| Formula | Case | Functional | Remark | Result |
|---|---|---|---|---|
| amorphous HfO2 with 6.7 OH/nm² | reaction C3H7O* + H2O → iPrOH + OH* at a full inhibitor layer of isopropanol (bound by iPrOH + OH* → C3H7O* + H2O; 5.0 per nm²), lateral cell area 1.19 nm², under 10 Pa of gas | transition-state theory on rev-vdW-DF2//r2SCAN+rVV10 | r2SCAN+rVV10 missed its lab check on layers' densities and losses; an unconfirmed saddle; one patch of a glass that a learned potential made; the top comes before the co-reactant splits; with estimated vibrations | Ea(from adsorbed state, 250 °C) in the Arrhenius rate law 0.91 eV; log10 of the rate constant from the adsorbed state in s⁻¹ at 250 °C 6.7; log10 of the reaction probability at 250 °C -3.8 |
| clean (0001) surface of ruthenium | reaction HfCp2Me2 → C12H15Hf* + H* (by C-H scission; HfCp2Me2 = bis(cyclopentadienyl)dimethylhafnium) at a full inhibitor layer of aniline (bound by aniline → C6H6N* + ½ H2; 1.9 per nm²), less one molecule per cell,, lateral cell area 1.57 nm², under 10 Pa of gas | transition-state theory on rev-vdW-DF2//r2SCAN+rVV10 | not checked against measurements; with estimated vibrations | Ea(from adsorbed state, 250 °C) in the Arrhenius rate law 0.62 eV; log10 of the rate constant from the adsorbed state in s⁻¹ at 250 °C 7.2; log10 of the reverse rate constant in s⁻¹ at 250 °C 2.8; log10 of the reaction probability at 250 °C 0.0 |
| amorphous SiO2 with 4.1 OH/nm² | reaction C2F3O2* + H2 → CF3COOH + H* at a full inhibitor layer of CF3COOH (bound by CF3COOH + OH* → C2O2F3* + H2O; 3.4 per nm²), lateral cell area 1.45 nm², under 10 Pa of gas | transition-state theory on optB88-vdW//r2SCAN+rVV10 | r2SCAN+rVV10 missed its lab check on layers' densities and losses; one patch of a glass that a learned potential made; the slab has a lower form | Ea(from adsorbed state, 250 °C) in the Arrhenius rate law 1.97 eV; log10 of the rate constant from the adsorbed state in s⁻¹ at 250 °C -9.4; log10 of the reverse rate constant in s⁻¹ at 250 °C 0.9; Arrhenius desorption energy E_des of the gaseous product, T = 250 °C 0.42 eV; log10 of the first-order rate constant for desorption of the gaseous product in s⁻¹ at 250 °C 13.0; log10 of the reaction probability at 250 °C -21.3 |
| β-Si3N4(0001) with 6.0 OH and 6.0 NH per nm², carrying the product of O-H* + Ru(PhEt)(Et-chd) → O-Ru(PhEt)(Et-chd·H)* | reaction Ru(PhEt)(Et-chd·H)* + H2 → RuH(PhEt)* + Et-chd·H2, lateral cell area 1.50 nm², under 10 Pa of gas | transition-state theory on ωB97M-V//r2SCAN+rVV10 | not checked against measurements; a lower path may exist; the slab has a lower form | Ea(from adsorbed state, 250 °C) in the Arrhenius rate law 0.91 eV; log10 of the rate constant from the adsorbed state in s⁻¹ at 250 °C 2.0; log10 of the reverse rate constant in s⁻¹ at 250 °C 11.6; log10 of the reaction probability at 250 °C -10.8 |
| bare a-Al2O3 | reaction HfCl4 → HfCl3* + Cl* at a full inhibitor layer of aniline (bound by aniline → C6H6N* + H*; 2.7 per nm²), less one molecule per cell,, lateral cell area 1.11 nm², under 10 Pa of gas | transition-state theory on rev-vdW-DF2//r2SCAN+rVV10 | not checked against measurements; one patch of a glass that a learned potential made; with estimated vibrations | Ea(from adsorbed state, 250 °C) in the Arrhenius rate law 1.01 eV; log10 of the rate constant from the adsorbed state in s⁻¹ at 250 °C 3.4; log10 of the reverse rate constant in s⁻¹ at 250 °C 4.3; log10 of the one-way (forward) rate per site in s⁻¹ at 250 °C, with no reverse reaction 3.2 |
| clean (111) surface of copper | reaction CCTBA → Co2(CO)5(C6H10)* + CO* (CCTBA = dicobalt hexacarbonyl tert-butylacetylene) at a full inhibitor layer of aniline (bound by aniline → C6H6N* + ½ H2; 5.4 per nm²), lateral cell area 1.48 nm², under 10 Pa of gas | transition-state theory on r2SCAN+rVV10 | not checked against measurements; a structure isn't fully relaxed; a surface atom is drawn up, over an unknown barrier; from a constrained structure, not a true saddle; its electronic state is in doubt; with estimated vibrations | Ea(from adsorbed state, 250 °C) in the Arrhenius rate law 2.06 eV; log10 A (s⁻¹), reaction from the adsorbed state, 250 °C 14.6; log10 of the rate constant from the adsorbed state in s⁻¹ at 250 °C -5.3; log10 of the one-way (forward) rate per site in s⁻¹ at 250 °C, with no reverse reaction -14.7 |
| clean (110) surface of tungsten | reaction Mo(cht)(CO)3 → Mo(cht)(CO)2* + CO* (Mo(cht)(CO)3 = tricarbonyl(cycloheptatriene)molybdenum) at a full inhibitor layer of pyridine (bound by pyridine → C5H4N* + ½ H2; 4.7 per nm²), lateral cell area 1.48 nm², under 10 Pa of gas | transition-state theory on optB88-vdW//r2SCAN+rVV10 | not checked against measurements; a higher saddle may lie on the way; the inhibitors move aside, over an unknown barrier; with estimated vibrations | Ea(from adsorbed state, 250 °C) in the Arrhenius rate law 2.97 eV; log10 of the rate constant from the adsorbed state in s⁻¹ at 250 °C -18.9; log10 of the reverse rate constant in s⁻¹ at 250 °C -9.0; log10 of the reaction probability at 250 °C -30.7 |
| pristine TiN(100) | reaction Mo(CO)6 → Mo(CO)5* + CO* at a full inhibitor layer of pivalic acid (bound by tBuCOOH → C5H9O2* + ½ H2; 3.9 per nm²), less one molecule per cell,, lateral cell area 1.78 nm², under 10 Pa of gas | transition-state theory on r2SCAN+rVV10 | not checked against measurements; its electronic state is in doubt; with estimated vibrations | Ea(from adsorbed state, 250 °C) in the Arrhenius rate law 2.56 eV; log10 A (s⁻¹), reaction from the adsorbed state, 250 °C 10.6; log10 of the rate constant from the adsorbed state in s⁻¹ at 250 °C -14.0; log10 of the reverse rate constant in s⁻¹ at 250 °C -5.3 |
| amorphous WO3 with 4.1 OH per nm² (a model of tungsten's native oxide), carrying the product of O-H* + Ru(EtCp)(NC4H4) → O-Ru(EtCp)* + pyrrole | reaction Ru(EtCp)* + H2 → RuH* + EtCpH, lateral cell area 1.46 nm², under 10 Pa of gas | transition-state theory on rev-vdW-DF2//r2SCAN+rVV10 | not checked against measurements; a lower path may exist; includes a rearrangement of the surface; one patch of a glass that a learned potential made; the reference surface relaxed to a lower form; with estimated vibrations | Ea(from adsorbed state, 250 °C) in the Arrhenius rate law 1.37 eV; log10 of the rate constant from the adsorbed state in s⁻¹ at 250 °C -0.1; log10 of the one-way (forward) rate per site in s⁻¹ at 250 °C, with no reverse reaction -7.1 |
| clean (111) surface of rhodium | reaction [C4H9S]* + MoCl5 → Cl* + [C4H9S]MoCl4 at a full inhibitor layer of butanethiol (bound by BuSH → C4H9S* + ½ H2; 7.0 per nm²), lateral cell area 0.99 nm², under 10 Pa of gas | transition-state theory on rev-vdW-DF2//r2SCAN+rVV10 | not checked against measurements; a surface atom is drawn up, over an unknown barrier; an inhibitor lifts off the surface, over an unknown barrier; from a constrained structure, not a true saddle; its electronic state is in doubt; r2SCAN+rVV10's magnetism here may be an artefact; the adsorbed precursor is ionized, so this holds only at about one per cell; with estimated vibrations | Ea(from adsorbed state, 400 °C) in the Arrhenius rate law 3.93 eV; log10 of the rate constant from the adsorbed state in s⁻¹ at 400 °C -17.8 |
| hydroxylated hexagonal La2O3(0001), with 10.0 OH per nm² | reaction MoO2Cl2 → MoO2Cl* + Cl*, 1.20 nm² cell, gas at 10 Pa | transition-state theory on ωB97M-V//r2SCAN+rVV10 | r2SCAN+rVV10 missed its lab check on sticking probabilities; a higher saddle may lie on the way; an unconfirmed saddle; includes a surface proton's move; other bonds change too; the slab has a lower form; the surface has many forms, and lower ones may exist; with estimated vibrations | Ea(from adsorbed state, 250 °C) in the Arrhenius rate law 0.16 eV; log10 of the rate constant from the adsorbed state in s⁻¹ at 250 °C 12.0; log10 of the one-way (forward) rate per site in s⁻¹ at 250 °C, with no reverse reaction 4.2 |